| crystal | space group | system | method | result |
|---|---|---|---|---|
| monazite-type SrSeO₄ | - | electrons | r2SCAN + spin-orbit coupling | S (900 K, doping 1e+18 cm⁻³) -560 uV/K; S (900 K, doping 1e+19 cm⁻³) -363 uV/K; S (900 K, doping 1e+20 cm⁻³) -178 uV/K |
| MgSeO₃·6H₂O | R3 | - | r2SCAN+rVV10 | c_v at 298 K 1.07 kJ/(kg K) |